DFT results

Q: What does B3LYP-D4/C-PCM give for the third transition state in the aqueous cleavage of the Si-N bond of Si(CH3)(NH2)2-NHSiH3 (a cluster model of SiCN) by HF2⁻ (3 further explicit waters, etchant at 1 mol/L, associative path; at this point: H transfer)?
A: The Si-N distance (bond to the leaving group) is 2.090 Å and the magnitude of the imaginary frequency is 802 cm-1.

Q: What does DFT (r2SCAN) give for Mg replacing Zr at the I2 fault, (0001) plane, in Zr (P6₃/mmc)?
A: The distance from Mg to its nearest atom (on the site nearest the fault plane) is 3.204 Å, the distance from Mg to its nearest atom (far from the fault) is 3.178 Å and the relaxation volume (far from the fault) is -2.7 Å³.

Q: What does PBE0-D3(BJ) give for gaseous MoCl5(NHMe2)?
A: The shortest Mo-Cl distance (centre to ligand) is 2.218 Å, the longest Mo-Cl distance (centre to ligand) is 2.313 Å, the Mo-N distance (centre to ligand) is 2.352 Å, the intrinsic atomic orbital charge on the central Mo is 1.24 e and the Bader charge on the central Mo is 2.15 e.

Q: What does DFT (r2SCAN) give for polar orthorhombic Hf₀.₅Zr₀.₅O₂ (space group 29) with cation-site Al at 18.8% and compensating O vacancies on 4.69% of the O sublattice (stress-free, one quasi-random Hf13Zr13Al6O61 cell) (remark: not checked against measurements)?
A: The lattice constant a is 5.201 Å, the lattice constant b is 4.984 Å and the lattice constant c is 5.080 Å.

Task: estimate the ωB97M-V with measured sublimation enthalpies result for the reaction Mo(CH2CHCHCH2)3(g) + 2 H2(g) → Mo(s) + CH2CHCHCH2(g) + 4 C2H4(g) (remark: this method missed its lab check).
Answer: reaction enthalpy at 298 K -0.95 eV

Task: estimate the HISS result for H interstitial near the amorphous Hf₀.₅Zr₀.₅O₂/amorphous SiO₂ interface (1.3 Å into the amorphous SiO2 from interface 1, bonded to 1 O at charge +1, bonded to 1 Si at charge -1, Fermi level at the VBM of amorphous Hf0.5Zr0.5O2, against H2 molecules) (remark: one site in one model; not checked against measurements).
Answer: formation energy (charge +1) -3.92 eV

Task: estimate the r2SCAN molecular dynamics result for one impact of a neutral 15 eV Ar atom on clean Si(100) surface with the p(2×2) buckled-dimer reconstruction (incident along the normal, on a line that passes 1.79 Å from Si at the top and 0.84 Å from Si 1.4 Å below the top, slab at 0 K, depths below the host's highest atom, negative above it) (remark: one trajectory, not a mean).
Answer: gain in potential energy (at 204.1 fs) 6.63 eV and gain in potential energy (at 288.1 fs) 5.08 eV

Q: What does RPBE ΔSCF on r2SCAN+rVV10 geometries give for a surface Rh atom (bonded to 9 Rh, and to C of the adsorbate; 0.1 Å above the adsorbate-free surface's top heavy atom) beside intact adsorbed hexafluoroacetylacetone (enol) on bare Rh(111) slab (coverage 1.01 per nm²) (remark: its lab check passed, but had no case like this)?
A: The core-level Rh 3d5/2 binding energy (from the Fermi level, calibrated to one measured line) is 306.95 eV and the core-level Rh 3d5/2 binding-energy shift (relative to the substrate's own line) is -0.27 eV.

Q: What does r2SCAN+rVV10 give for a neutral Al atom on Si's site in clean Si(001)-2×1, calculated in a cell of four dimers (1.18 nm² cell) (remark: this method missed its lab check; may include the trapping of the dopant's carrier)?
A: The segregation energy from the ninth atomic layer to the top atomic layer (negative if favourable) is -1.23 eV, the segregation energy from the ninth atomic layer to the second atomic layer (negative if favourable) is -0.59 eV, the segregation energy from the ninth atomic layer to the third atomic layer (between the dimer rows) (negative if favourable) is -0.46 eV, the segregation energy from the ninth atomic layer to the third atomic layer (under a dimer row) (negative if favourable) is -0.80 eV, the segregation energy from the ninth atomic layer to the fourth atomic layer (between the dimer rows) (negative if favourable) is -0.26 eV and the segregation energy from the ninth atomic layer to the fourth atomic layer (under a dimer row) (negative if favourable) is -0.07 eV.

Task: estimate the a collision-limit estimate on ωB97M-V//PBE0-D3(BJ) with Lindemann falloff result for the gas-phase reaction TaBr4 → TaBr3 + Br (remark: not checked against measurements; a ground state's spin is unsure).
Answer: log10 of an upper bound on the rate constant in s⁻¹ (300 °C, in 100 Pa of N2) -15.8

Q: What does r2SCAN+rVV10 give for the TaF₅/β-Si₃N₄(0001) adsorption system with site densities of 6.0 per nm² for NH₂ and 6.0 per nm² for NH (coverage 0.67 per nm², intact)?
A: The net Bader charge on the adsorbate is -0.20 e and the vacuum level shift on adsorption is 1.09 eV.

Task: estimate the r2SCAN+rVV10//rev-vdW-DF2 result for SiClN(CH3)2 adsorbed on Si-terminated Mo3Si(110) (remark: the same calculation in rev-vdW-DF2 missed its lab check).
Answer: formation energy (against CH4(g), NH3(g), SiH4(g), HCl(g) and H2(g)) -0.66 eV

Q: What does ωB97X-D3(BJ) give for gaseous Se(CF3)Cl⁺ (doublet, cation of: chloro(trifluoromethyl)selenium)?
A: The Hirshfeld charge on the Se atom is 0.57 e, the Hirshfeld charge on the trifluoromethyl ligand is 0.21 e, the Hirshfeld charge on the Cl atom is 0.21 e, the Hirshfeld spin population on the Se atom is 0.75, the Hirshfeld spin population on the trifluoromethyl ligand is 0.03 and the Hirshfeld spin population on the Cl atom is 0.23.

Task: estimate the DFT (r2SCAN) result for Cd on In's site in zinc-blende InP (F-43m) (charge -1).
Answer: distance from Cd to P (the 4 nearest P) 2.56 Å and stretching force constant between Cd and P (the 4 nearest P) 4.2 eV/Å²

Q: What does DFT (r2SCAN) give for an O vacancy with added 2 H near the interface of amorphous Al2O3 on amorphous In3GaZn2O8 (0.4 Å into the amorphous Al2O3 from interface 1) (remark: one site in one model; one charge is only metastable; the passivant doesn't stay bonded at the defect; the same calculation in HSE06 missed its lab check)?
A: The transition level above valence band of amorphous In3GaZn2O8 (+4/+3) is 3.67 eV, the transition level above valence band of amorphous In3GaZn2O8 (+4/+2) is 1.73 eV and the transition level above valence band of amorphous In3GaZn2O8 (+3/+2) is -0.20 eV.

Q: What does scalar-relativistic ωB97M-V give for the H–Cs pair (neutral atoms, isolated) (lowest electronic state found, relative to the separate atoms) (remark: not checked against measurements)?
A: The interaction energy (2 Å apart) is -1.405 eV.

Q: What does ωB97X-D3(BJ) give for the transition state of the gas-phase reaction MoOCl4 + Si(OOH)(OSiH3)3 → MoO(OOSi(OSiH3)3)Cl3 + HCl (singlet path; second reactant: a molecular model of a hydroperoxide; surface modeled: silica)?
A: The Mo-Cl distance (breaking bond) is 2.77 Å, the Mo-Cl Mayer bond order (breaking bond) is 0.52, the H-O distance (breaking bond) is 1.25 Å, the H-O Mayer bond order (breaking bond) is 0.36, the Mo-O distance (forming bond) is 2.11 Å and the Mo-O Mayer bond order (forming bond) is 0.52.

Q: What does LAK on r2SCAN geometries give for an O atom (bonded to 1 Ga and 3 Zn; 2.33 Å from the defect) at an O vacancy (charge 0; the missing O was bonded to 2 Ga and 3 Zn; nearest metals Zn at 1.7 Å, Ga at 1.7 Å, Ga at 2.3 Å, Zn at 2.4 Å and Zn at 2.5 Å) in amorphous InGaZnO4 of low density (5.53 g/cm³) (remark: such values missed their lab check; a learned potential made the glass)?
A: The quadrupole coupling C_Q of ¹⁷O is -1.89 MHz.

Task: estimate the rev-vdW-DF2//r2SCAN+rVV10 result for the ligand transfer O* + NbF5 → O-NbF4* + F*, which hands F to a top Cu atom (originally bonded to 1 O) on bare (111) facet of Cu₂O (1.24 nm² cell) (remark: not checked against measurements; a higher saddle may lie on the way; a ligand has nearly transferred in the adsorbed state; a lower path may exist; a spin crossing wasn't calculated; a surface atom is also pulled from its site; an electron probably moves on adsorption; its electronic state is in doubt; much of the barrier may be the way back from a partly reacted state; other bonds change too; the surface has already gained unpaired spins).
Answer: activation barrier (from the adsorbed state) 0.77 eV

Task: estimate the PBE0-D3(BJ)//ωB97X-D3(BJ) result for the gas-phase dissociation Ta(OEt)4 → Ta(OEt)3 + OEt (remark: not checked against measurements; a structure keeps a stray imaginary mode).
Answer: bond dissociation energy at 0 K 3.75 eV

Q: What does hybrid DFT (HSE06) give for isolated F adatom on an unsupported 1T-ZrS₂ monolayer (remark: a carrier spreads over the cell; such sites, shapes and spins missed their lab check)?
A: The net spin moment (charge 0) is 1 μB, the distance from the F atom to its nearest neighbour, Zr (charge 0) is 1.91 Å, the height of the F atom above the sheet's outer atomic plane (charge 0) is 1.26 Å and the Bader charge of the F atom (charge 0) is -0.69 e.

Q: What does harmonic transition-state theory on RPBE//rev-vdW-DF2 give for the reaction TiCp(NH)Cl3* → TiCpCl3* + NH* on N/Ti-terminated TiN(100)?
A: The log10 of the forward rate constant in s⁻¹ (200 °C) is -3.6, the log10 of the forward rate constant in s⁻¹ (300 °C) is -0.4, the log10 of the forward rate constant in s⁻¹ (400 °C) is 1.8 and the log10 of the backward rate constant in s⁻¹ (300 °C, per site at unit coverages) is 6.4.

Task: estimate the hybrid DFT (HSE06) result for barium substituting for germanium in ordered Ge₀.₂₅Si₀.₇₅ (P4̄m2) (an ordered alloy) (remark: this method missed its lab check on levels).
Answer: emission width at 300 K (hole capture at charge -1) 0.17 eV

Q: What does HSE06 on r2SCAN geometries give for an O atom (bonded to 2 In and 1 Ga at 1.83 to 2.12 Å) (the lower in coupling of 2 such) in amorphous ternary oxide containing indium and gallium in a mole ratio of 1 to 1 (defect-free, quenched sample 4) (remark: such values missed their lab check; a learned potential made the glass)?
A: The quadrupole coupling C_Q of ¹⁷O is 3.49 MHz.